When an antimony dopant on a germanium site in CaAu2Ge2 [I4/mmm, #139] (1 in 10) is calculated with DFT (r2SCAN), the density of electronic states g(E) within roughly 0.4 eV on either side of the Fermi level is 0.283 states/eV per atom.
We ran DFT (r2SCAN) on Ti17Sn [Pmmm] (middle pair) and found that its density of electronic states g(E) within roughly 0.4 eV on either side of the Fermi level is 1.025 states/eV per atom and its pair binding energy (negative = bound) is -0.001 eV.
We ran rev-vdW-DF2 on Ta2ZnBr6 [C2/m, #12] (remark: doubtful: the average over energy may be far from the value at the Fermi level itself, and can even change the other way) and found that its density of electronic states g(E) within roughly 0.4 eV on either side of the Fermi level is 0.400 states/eV per atom.
When NbSe2 (niobium(IV) selenide) [P63/mmc, #194] is calculated with OFR2, the density of electronic states g(E) within roughly 0.4 eV on either side of the Fermi level is 0.620 states/eV per atom.